First-principles data

- Co2HfSi2 [I4/mmm, tetragonal]: GGA-PBEsol bulk resistivity at room temperature 12.5 μΩ cm
- Y2CuAl3 [Cm, monoclinic]: r2SCAN meta-GGA bulk resistivity at room temperature 44.9 μΩ cm
- TaPt [P4/nmm, tetragonal]: GGA-PBEsol bulk resistivity at room temperature 15.2 μΩ cm
- TaNbCN [R3m, rhombohedral]: r2SCAN meta-GGA bulk resistivity at room temperature 29.5 μΩ cm